Simulation summary

Formula, System, Theory, Remark, Result
Al(CH3)BrCl adsorbed on Al-terminated γ-TiAl(110), -, RPBE//rev-vdW-DF2, the same calculation in rev-vdW-DF2 missed its lab check on binding energies, harmonic free energy of adsorption at 10 Pa (200 °C) 0.37 eV; harmonic free energy of adsorption at 10 Pa (300 °C) 0.64 eV; harmonic free energy of adsorption at 10 Pa (400 °C) 0.91 eV
α-gallium nitride, "Li_Ga, total magnetic moment 1 μB for q = -1 and 0 μB for q = -2", HISS, such values missed their lab check, "relaxation energy (charge -1, from the geometry of charge -2) 0.83 eV; Huang Rhys factor (charge -1, from the geometry of charge -2) 19; effective phonon energy (charge -1, along the -1/-2 configuration coordinate) 39 meV; relaxation energy (charge -2, from the geometry of charge -1) 0.92 eV; Huang Rhys factor (charge -2, from the geometry of charge -1) 19; effective phonon energy (charge -2, along the -1/-2 configuration coordinate) 45 meV"
polar dissociation of an isolated GeH3(SH) molecule to GeH3⁺ and SH⁻ by electron impact, -, B2GP-PLYP-D3(BJ)//ωB97X-D3(BJ), not checked against measurements, thermochemical threshold energy at 0 K 9.00 eV
a-GaZnO (Ga:Zn = 1:5), "Zn atom (neighbours O at 1.94, 1.96, 2.00 and 2.09 Å; nearest metal Ga at 2.86 Å; 4.67 Å from the defect) at an O vacancy holding one H (charge 0; as H on metal; the missing O was bonded to 1 Ga and 3 Zn; nearest metals Ga at 1.7 Å, Zn at 2.1 Å, Zn at 2.1 Å, Zn at 2.5 Å and Ga at 3.2 Å)", LAK on r²SCAN geometries, not checked against measurements; a learned potential made the glass; the isotropic part lacks core polarization; this form is never the stable one in HSE06, isotropic ⁶⁷Zn hyperfine coupling 5.1 MHz; principal ⁶⁷Zn hyperfine value (smallest in size) 4.6 MHz; principal ⁶⁷Zn hyperfine value (middle in size) 4.8 MHz; principal ⁶⁷Zn hyperfine value (largest in size) 6.0 MHz
β-Si3N4(0001) functionalized with Si-H (6.0 nm⁻²) and NH (6.0 nm⁻²), "reaction RuO4 → RuO4(H)* (in which the surface's Si-H bond parts, with what it took from the surface in brackets), slab cell with a surface area of 1.50 nm²", HSE06-D3(BJ)//r²SCAN+rVV10, r2SCAN+rVV10 missed its lab check on barriers; the path was followed in a higher electronic state, transition-state energy (relative to the separated reactants) -0.18 eV
the reaction SiH3OCH(CH2N(CH3)2)(CH3)* → dmap* + SiH3* on Si-terminated NiSi2(111), dmap: 1-dimethylamino-2-propoxide, rev-vdW-DF2, it probably has a faster way to split, O-Si distance in the transition state (breaking bond) 1.85 Å; magnitude of the transition state's imaginary frequency (rigid slab) 158 cm-1; net Bader charge on the adsorbate in the transition state -0.35 e; zero-point correction to the forward barrier -0.03 eV
isolated neutral H–Al atom pair, "pair energy minus the sum of the isolated-atom energies, lowest state found", scalar-relativistic PBE0, not checked against measurements, interaction energy (0.25 Å apart) 216.5 eV; interaction energy (0.3 Å apart) 149.1 eV; interaction energy (0.35 Å apart) 108.5 eV; interaction energy (0.4 Å apart) 82.33 eV; interaction energy (0.45 Å apart) 64.47 eV; interaction energy (0.5 Å apart) 51.46 eV
methylated a-SiO2 (SiOCH model) with 2.8 Si-CH3 and 1.4 OH per nm², "reaction O-H* + Ru(EtCp)(dmpd) → O-Ru(dmpd)* + EtCpH (Ru(EtCp)(dmpd) = (2,4-dimethylpentadienyl)(ethylcyclopentadienyl)ruthenium), at a gas pressure of 10 Pa, in a 1.45 nm² simulation cell", transition-state theory on r²SCAN+rVV10, this method missed its lab check on sticking probabilities; one patch of a glass that a learned potential made; the slab may have a lower form; with estimated vibrations, log10 of the prefactor of the reaction from the adsorbed state in s⁻¹ (250 °C) 13.0; log10 of the rate constant of the reaction from the adsorbed state in s⁻¹ (250 °C) -4.2
the third transition state in the aqueous cleavage of the Si-O bond of Si(OH)2-O in the ring Si(OH)2O(SiH2O) (a cluster model of strained SiO2) by acid hydrolysis with H3O⁺, "3 further explicit waters, etchant at 1 mol/L, associative path; at this point: Si-O breaks and 3 H transfers", ωB97M-V/SMD//B3LYP-D4, -, Si-O Wiberg bond order (bond to the leaving group) 0.52; intrinsic atomic orbital charge on the central Si 1.88 e; intrinsic atomic orbital charge on the leaving O -1.05 e
non-crystalline InGaZnO4, "In atom (bonded to 6 O; 2.60 Å from the defect) at an O vacancy holding two H (charge +2; as one H on metal and a hydroxyl; the missing O was bonded to 2 Ga and 1 Zn; nearest metals Ga at 1.8 Å, Ga at 1.9 Å, Zn at 2.5 Å, Zn at 3.9 Å and Ga at 3.9 Å)", LAK on r²SCAN geometries, "such values missed their lab check, which had only other elements; a learned potential made the glass", quadrupole coupling C_Q of ¹¹⁵In -177 MHz
β-Ga2O3 (C2/m) with Ti on 4.17% of the Ga sites (1.6×10²¹ cm⁻³), "periodic array of neutral dopants, site beside 6 O, at the undoped r2SCAN lattice, site symmetry m, no spin-orbit coupling", HSE06 on r²SCAN geometries, not checked against measurements, mean energy of the second-lowest minority-spin Ti d level in the conduction band (above the valence band edge) 7.58 eV; bottom of the second-lowest minority-spin Ti d level in the conduction band (above the valence band edge) 7.54 eV; top of the second-lowest minority-spin Ti d level in the conduction band (above the valence band edge) 7.61 eV; filling of the second-lowest minority-spin Ti d level in the conduction band 0.0 %; share on Ti of the second-lowest minority-spin Ti d level in the conduction band 58 %
a-C:H with 36 at.% H (modeled as C96H54), "one Ne atom, lowest-energy interstitial site of one cell, centre 2.69 Å from the nearest pristine host atom, shortest contact with the host Ne···H 2.70 Å, static configuration", r²SCAN+rVV10, the glass is a bond-switching model, Bader charge of Ne -0.02 e; largest displacement of an atom of the glass 0.01 Å; strain energy of the glass 0.00 eV
an adlayer of CH on Mo(111), 1.2 nm² cell, r²SCAN+rVV10//rev-vdW-DF2, at best metastable in rev-vdW-DF2; lies above a mixture of thinner and denser layers in rev-vdW-DF2, "mean formation energy per adsorbate (6.7 per nm², against CH4(g) and H2(g)) 0.60 eV"
NH2NH on NH-precovered Rh(111) (4.0 NH/nm²), lateral cell area: 1.01 nm², RPBE//rev-vdW-DF2, the same calculation in rev-vdW-DF2 missed its lab check on clean surfaces, formation energy (against NH3(g) and H2(g)) 2.00 eV; change in adsorption energy from the clean surface (positive if weaker) 0.50 eV
amorphous 3:1:2 indium-gallium-zinc oxide, "In atom (bonded to 5 O; 3.66 Å from the defect) at an O vacancy holding one H (charge -1; as H on metal; the missing O was bonded to 2 In and 1 Ga; nearest metals In at 2.0 Å, In at 2.3 Å, Ga at 2.4 Å, Ga at 3.0 Å and Zn at 3.5 Å)", HSE06 on r²SCAN geometries, "such values missed their lab check, which had only other elements; a learned potential made the glass; metals trap two of the electrons, and in HSE06 such forms are almost never as stable as charge +1", quadrupole coupling C_Q of ¹¹⁵In -368 MHz
an extra Ru atom in amorphous Cu50Zr50, "relaxed from the largest voids, mean over sites", PBEsol on r²SCAN geometries, not checked against measurements; a learned potential made the glass; some hops end in hardly any well, solution energy at the easiest hop's saddle (against bulk Ru) 0.15 eV